| Crystal | Space group | Theory | Remark | Surface energy per unit area [J/m2] |
|---|---|---|---|---|
| Hf$_{2}$Mn$_{3}$Si(0001) surface | P6$_{3}$/mmc, no. 194 | r2SCAN | - | 2.45 |
| Mg$_{2}$CuSn(311) surface | F-43m, no. 216 | r2SCAN+rVV10 | perhaps lowered by a distortion | 0.14 |